First-principles data

Formula	Symmetry	Case	Theory	Remark	∫(ρ↑ − ρ↓) dV over the atom's Voronoi cell [electrons]
diamond cubic Si	Fd-3m	Re on Si's site, charge 0, spin 1/2, about D2d symmetry, nucleus: Si with 4 Si at 2.35 to 2.36 Å, 4.51 Å from the atom with the most spin, mean of 8 alike	HSE06	a mean over unlike nuclei or directions	0.000